| crystal | case | functional | nearest Ru neighbor distance of the Pd solute [Å] | Bader charge on the Pd solute atom [e] | Pd solute Voronoi volume [Å³] |
|---|---|---|---|---|---|
| Pd at the Σ7 (21-30)[0001] symmetric tilt grain boundary in hcp Ru | most stable site, one solute atom per 0.61 nm² | r2SCAN meta-GGA | 2.67 | -0.21 | 17.1 |